Computed values

[DFT (r2SCAN)] Ag1 F4 Mg1 Na1 (Imma): electron DOS mass mde = 0.64 m_0, Nc at room temperature = 1.3e+19 cm^-3, energy separation to the next conduction band = 3.76 eV, hole effective mass mh* = 13 m_0, valence-band density-of-states effective mass = 12 m_0, valence band effective density of states Nv at room temperature = 1e+21 cm^-3
[r²SCAN+rVV10] As2 Pb3 Te6 (R3̄m): calculated Eg^dir = 0.46 eV, calculated Eg (with SOC) = 0.07 eV
[DFT (r2SCAN)] Ge3 Ir1 La2 (Pmm2): bare plasma frequency ωpl = 2.49 eV, Fermi velocity vF (rms) = 3.24 ×10⁵ m/s, ρλ = 28.1 ×10⁻¹⁶ Ω m², lowest free-carrier plasma energy = 1.86 eV, maximum plasma frequency = 3.02 eV, resistivity–mean free path product along the best axis = 20.8 ×10⁻¹⁶ Ω m²
[r²SCAN+rVV10] Nb2 Pd1 S4 Se2 (C2/m): bulk resistivity times mean free path along the axis where the product is largest = 759 ×10⁻¹⁶ Ω m²